Computed values

formula  space group  method  result
calcium magnesium pyrophosphate  C2, monoclinic  r²SCAN  electronic contribution to the dielectric constant 2.68; lowest zone-center optical phonon frequency 113 1/cm; highest optical phonon frequency for q → 0 including the nonanalytic term 1240 1/cm
NaI3O8  P-421m, tetragonal  r²SCAN  formation energy -0.42 eV/atom